| compound | symmetry | functional | result | measured |
|---|---|---|---|---|
| CsIr3O6 | Cmcm | r2SCAN | area-averaged γ of the equilibrium crystal shape (ECS) 0.57 J/m²; Wulff area fraction of the main facet family 59 %; ECS flatness 3.16; elongation of the Wulff shape 1.02; Wadell sphericity of the Wulff polyhedron 0.75; formation energy of a 5-nanometer particle -0.857 eV atom⁻¹ | - |
| Li9Sr2Cu19 | P-3m1 | r2SCAN+rVV10 | area-averaged γ of the equilibrium crystal shape (ECS) 0.63 J/m²; Wulff area fraction of the main facet family 61 %; ECS flatness 3.01; elongation of the Wulff shape 1; Wadell sphericity of the Wulff polyhedron 0.74; formation energy of a 5-nanometer particle 0.128 eV atom⁻¹ | - |
| Tl3Si26 | P3m1 | r2SCAN+rVV10 | area-averaged γ of the equilibrium crystal shape (ECS) 0.75 J/m²; Wulff area fraction of the main facet family 67 %; ECS flatness 3.86; elongation of the Wulff shape 1; formation energy of a 5-nanometer particle 0.222 eV atom⁻¹ | - |
| La3ScNi4 | Pmm2 | r2SCAN | area-averaged γ of the equilibrium crystal shape (ECS) 0.84 J/m²; Wulff area fraction of the main facet family 38 %; ECS flatness 1.58; elongation of the Wulff shape 1.07; Wadell sphericity of the Wulff polyhedron 0.89; formation energy of a 5-nanometer particle -0.128 eV atom⁻¹ | - |
| NaLi2In3Rh4F24 | R-3 | r2SCAN | area-averaged γ of the equilibrium crystal shape (ECS) 0.61 J/m²; Wulff area fraction of the main facet family 49 %; ECS flatness 1.86; elongation of the Wulff shape 1; Wadell sphericity of the Wulff polyhedron 0.82; formation energy of a 5-nanometer particle -2.323 eV atom⁻¹ | - |
| FeNi3 | C2/m | r2SCAN | area-averaged γ of the equilibrium crystal shape (ECS) 2.35 J/m²; ECS flatness 1.03; elongation of the Wulff shape 1; Wadell sphericity of the Wulff polyhedron 0.93; formation energy of a 5-nanometer particle 0.098 eV atom⁻¹ | - |
| BaCu2O4 | P4/mnc | r2SCAN+U | area-averaged γ of the equilibrium crystal shape (ECS) 0.54 J/m²; Wulff area fraction of the main facet family 84 %; ECS flatness 1; elongation of the Wulff shape 3.19; Wadell sphericity of the Wulff polyhedron 0.74; formation energy of a 5-nanometer particle -1.284 eV atom⁻¹ | - |
| NaZn3GaS5 | P2_13 | r2SCAN+rVV10 | area-averaged γ of the equilibrium crystal shape (ECS) 0.52 J/m²; Wulff area fraction of the main facet family 100 %; ECS flatness 1; elongation of the Wulff shape 1; Wadell sphericity of the Wulff polyhedron 0.90; formation energy of a 5-nanometer particle -0.901 eV atom⁻¹ | - |
| KLaTe2 | R-3m | r2SCAN+rVV10 | area-averaged γ of the equilibrium crystal shape (ECS) 0.40 J/m²; Wulff area fraction of the main facet family 84 %; ECS flatness 1.09; elongation of the Wulff shape 1; Wadell sphericity of the Wulff polyhedron 0.84; formation energy of a 5-nanometer particle -1.607 eV atom⁻¹ | - |
| ZnGa6SnAs8 | F-43m | r2SCAN+rVV10 | area-averaged γ of the equilibrium crystal shape (ECS) 0.83 J/m²; Wulff area fraction of the main facet family 96 %; ECS flatness 1; elongation of the Wulff shape 1; Wadell sphericity of the Wulff polyhedron 0.92; formation energy of a 5-nanometer particle -0.219 eV atom⁻¹ | - |
| ZnMo2O4 | C2/c | r2SCAN+U | area-averaged γ of the equilibrium crystal shape (ECS) 1.19 J/m²; Wulff area fraction of the main facet family 43 %; ECS flatness 1.51; elongation of the Wulff shape 1.05; Wadell sphericity of the Wulff polyhedron 0.86; formation energy of a 5-nanometer particle -1.665 eV atom⁻¹ | - |
| half-Heusler TiPtGe | F-43m | r2SCAN | area-averaged γ of the equilibrium crystal shape (ECS) 1.86 J/m²; Wulff area fraction of the main facet family 77 %; ECS flatness 1; elongation of the Wulff shape 1; Wadell sphericity of the Wulff polyhedron 0.92; formation energy of a 5-nanometer particle -0.707 eV atom⁻¹ | - |
| 4H-ZnSe | P63mc | r2SCAN+rVV10 | area-averaged γ of the equilibrium crystal shape (ECS) 0.67 J/m²; ECS flatness 1 | ZnSe (F-43m): surface energy 0.6 J/m² ((110) face, fracture energy, fracture experiments) |
| CaGe2O5 | Pbca | r2SCAN | area-averaged γ of the equilibrium crystal shape (ECS) 0.66 J/m²; Wulff area fraction of the main facet family 58 %; ECS flatness 2.56; elongation of the Wulff shape 1.17; Wadell sphericity of the Wulff polyhedron 0.75; formation energy of a 5-nanometer particle -2.133 eV atom⁻¹ | - |
| KCu2AsSe4 | I-42m | r2SCAN+rVV10 | area-averaged γ of the equilibrium crystal shape (ECS) 0.22 J/m²; Wulff area fraction of the main facet family 51 %; ECS flatness 1; elongation of the Wulff shape 1.44; Wadell sphericity of the Wulff polyhedron 0.86; formation energy of a 5-nanometer particle -0.321 eV atom⁻¹ | - |
| RuIr2 | P6_3/mmc | r2SCAN | area-averaged γ of the equilibrium crystal shape (ECS) 2.69 J/m²; Wulff area fraction of the main facet family 45 %; ECS flatness 1.21; elongation of the Wulff shape 1; Wadell sphericity of the Wulff polyhedron 0.93; formation energy of a 5-nanometer particle 0.298 eV atom⁻¹ | - |
| Fe3Cd | P4_2/mcm | r2SCAN | area-averaged γ of the equilibrium crystal shape (ECS) 1.11 J/m²; Wulff area fraction of the main facet family 66 %; ECS flatness 1; elongation of the Wulff shape 1.51; Wadell sphericity of the Wulff polyhedron 0.87; formation energy of a 5-nanometer particle 0.317 eV atom⁻¹ | - |
| Bi3ScS6 | Ia-3 | r2SCAN+rVV10 | area-averaged γ of the equilibrium crystal shape (ECS) 0.46 J/m²; Wulff area fraction of the main facet family 49 %; ECS flatness 1; elongation of the Wulff shape 1; Wadell sphericity of the Wulff polyhedron 0.95; formation energy of a 5-nanometer particle -0.748 eV atom⁻¹ | - |
| Rb2Mo3O10 | Pnma | r2SCAN+U+rVV10 | area-averaged γ of the equilibrium crystal shape (ECS) 0.35 J/m²; Wulff area fraction of the main facet family 56 %; ECS flatness 1.28; elongation of the Wulff shape 1.58; Wadell sphericity of the Wulff polyhedron 0.86; formation energy of a 5-nanometer particle -2.012 eV atom⁻¹ | - |
| Al6O | P3m1 | r2SCAN+rVV10 | area-averaged γ of the equilibrium crystal shape (ECS) 0.74 J/m²; Wulff area fraction of the main facet family 58 %; ECS flatness 2.85; elongation of the Wulff shape 1; Wadell sphericity of the Wulff polyhedron 0.75; formation energy of a 5-nanometer particle -0.604 eV atom⁻¹ | - |
| Ta2W9Sn | I4/mmm | r2SCAN | area-averaged γ of the equilibrium crystal shape (ECS) 1.69 J/m²; Wulff area fraction of the main facet family 63 %; ECS flatness 3.36; elongation of the Wulff shape 1; Wadell sphericity of the Wulff polyhedron 0.71; formation energy of a 5-nanometer particle 0.279 eV atom⁻¹ | - |
| Ti5Si2Te2 | Cmce | r2SCAN | area-averaged γ of the equilibrium crystal shape (ECS) 0.57 J/m²; Wulff area fraction of the main facet family 72 %; ECS flatness 4.79; elongation of the Wulff shape 1.03; Wadell sphericity of the Wulff polyhedron 0.62; formation energy of a 5-nanometer particle -0.662 eV atom⁻¹ | - |
| W3SbSe5 | Cm | r2SCAN+rVV10 | area-averaged γ of the equilibrium crystal shape (ECS) 0.48 J/m²; Wulff area fraction of the main facet family 66 %; ECS flatness 4.33; elongation of the Wulff shape 1.08; formation energy of a 5-nanometer particle -0.266 eV atom⁻¹ | - |
| ScTe | P4/nmm | r2SCAN+rVV10 | area-averaged γ of the equilibrium crystal shape (ECS) 0.43 J/m²; Wulff area fraction of the main facet family 51 %; ECS flatness 1.82; elongation of the Wulff shape 1; Wadell sphericity of the Wulff polyhedron 0.78; formation energy of a 5-nanometer particle -1.200 eV atom⁻¹ | - |